{"compound": "Cs2GeMgS4", "space_group": "I-42m", "method": "r2SCAN", "bulk modulus [GPa]": 26}
{"compound": "Ca3MnNiO6", "space_group": "R-3c", "system": "-3.6% biaxial strain in the (11-20) plane", "method": "PBEsol+DMFT", "remark": "not the ground state", "largest screened d-shell local moment in the paramagnetic phase [Bohr magnetons]": 2.906, "max. instantaneous d moment [Bohr magnetons]": 3.104}
{"compound": "CoNi2Sn8", "space_group": "P-1", "method": "HSE06", "N(E) within ~0.4 eV of E_F [states/eV per atom]": 0.343}
{"compound": "MgPb2Te4Zn", "space_group": "Pm", "method": "r2SCAN", "volume per atom [Å3/atom]": 38}
{"compound": "Al4BaO4Se4Sr", "space_group": "C222", "method": "MACE-MPA-0 (machine-learned potential)", "wavenumber of the lowest-lying optical phonon at the Brillouin zone centre (negative if imaginary) [cm^-1]": -39.58}
{"compound": "Ga2Ir2Sn", "space_group": "P-3m1", "method": "LDA", "volume per atom [Å3/atom]": 17}
{"compound": "HgMg4PbSe4Te2", "space_group": "Cm", "system": "-3% biaxial strain in the (010) plane", "method": "HSE06", "lattice parameter a [Å]": 7.389, "b [Å]": 14.29, "unit-cell edge length c [Å]": 6.811, "calculated density [g/cm^3]": 4.971, "mean distance to the closest neighbouring atom [Å]": 2.631, "minimum first-shell distance around Te [Å]": 2.780}
{"compound": "Pb5Cd2Se2Te5", "space_group": "R3m", "method": "GFN1-xTB (tight binding)", "volume per atom [Å3/atom]": 28}
{"compound": "LuO4Sb", "space_group": "P21/c", "method": "r2SCAN+D3(BJ)", "E_f [eV atom⁻¹]": -2.7}
{"compound": "HfSeSi", "space_group": "P4/nmm", "system": "-1% biaxial strain in the (100) plane", "method": "r2SCAN", "unit-cell edge length c [Å]": 8.249, "calculated density [g/cm^3]": 8.883, "mean distance to the closest neighbouring atom [Å]": 2.672, "minimum first-shell distance around Si [Å]": 2.544, "distance from Si to its farthest first-shell neighbor [Å]": 2.774, "perpendicular strain ε_⊥ along the (100) normal [%]": 0.607, "experiment": "unstrained HfSeSi (tetragonal, P4/nmm): a = 3.63, c = 8.32 Å, density 8.65 g/cm³ (X-ray density)"}
{"compound": "AcFeO4Sr", "space_group": "I4mm", "system": "spins parallel", "method": "HSE06", "magnetization M [μB per atom]": 0.7}
{"compound": "NiPd2", "space_group": "Pnma", "system": "no spin", "method": "r2SCAN-L", "N(E) within ~0.4 eV of E_F [states/eV per atom]": 2.019}